formula  space group  system  theory  intragrain lattice thermal conductivity along a for a grain size of 100 nm [W m-1 K-1]  single-grain lattice thermal conductivity κ_l (b axis, 100 nm grain) [W m-1 K-1]  κ_L ∥ c (within one 100 nm grain) [W m-1 K-1]
Cr₂MoSiO₆  P1  T = 300 K  r2SCAN+U  6.3  6.7  7.3
LaPtO₃  Pbcm  T = 300 K  r2SCAN  2.2  2.8  4.7
SrBiO₂F  P2₁/m  T = 300 K  r2SCAN  1.6  3.6  1.8
PdSnSe₃  C2/m  T = 300 K  r2SCAN+rVV10  0.72  10  0.59
LaAgMo₂O₈  I4̄  T = 300 K  r2SCAN  1.5  1.5  1.4
GeO2  Pna21  at 300 K  r2SCAN  4.5  5.4  4.8
BaMn(PO₄)F₂  P2₁/c  T = 300 K  r2SCAN+U  1.8  0.81  1.6
Ba2GeSe4  P21/m  at 300 K  r2SCAN+rVV10  0.50  0.61  0.58
LaCrIrO₆  P3̄1c  T = 600 K  r2SCAN+U  2.2  2.2  1.8
Na₂UTe₂O₁₀  C2/m  T = 300 K  r2SCAN  0.73  3.7  1.7
Na₂Ti₃Cl₈  C2/m  T = 300 K  r2SCAN+U  1.5  1.6  1.2
Ba₄HfAs₄  P4₂/nmc  T = 600 K  r2SCAN+rVV10  0.58  0.58  0.56
Na₂TeBr₆  R3̄  T = 300 K  r2SCAN+rVV10  0.77  0.77  0.29
K₂NiP₂  Cmcm  T = 300 K  r2SCAN  1.2  0.89  1.9
SrZrGe₂O₇  C2  T = 600 K  r2SCAN  1.7  1.2  1.6
Li₄Ca(BO₃)₂  Pnnm  T = 300 K  r2SCAN  2.8  2.6  3.7